Computed values

An isolated sheet of SnAsTe₃ (R3m) (1-layer slab) was studied in r2SCAN+rVV10+SOC, where its workfunction equals 4.98 eV. Within DFT (PBEsol), a (100)-oriented surface of Ag₃In (Pmmn) (4.7 Å thick film) is found to have a workfunction of 4.29 eV. The neutral point defect V_S in a sheet of Hf₃S₂SeTe₃ (cell size N_atoms = 36) was studied in DFT (r2SCAN) (remark: doubtful), where its workfunction equals 4.41 eV. A (100)-oriented surface of TiSnSb (Fddd) (8.2 Å thick film) was studied in HSE12, where its workfunction equals 4.25 eV.